SevenNet-0 (machine-learned potential) gives Zn substituting for Si (site 1 of 3) in open-framework Si (Si24) (Cmcm) (1 in 60) a substitution energy of 0.49 eV.

WC gives the (110) AlAuLiSc surface (F-43m, cubic) (4.5 Å film) an ionization potential (IP) of 3.48 eV.

DFT-r2SCAN predicts that Zr substituting for Ti (site 3 of 3) in HfNbTi3C5 (R3m) (1 in 12) has a substitution energy of 0.29 eV.

r2SCAN+SOC predicts that the (100) AgBaMg2Zn surface (I4mm, tetragonal) (9.1 Å film) has a surface formation energy of 0.68 J/m^2.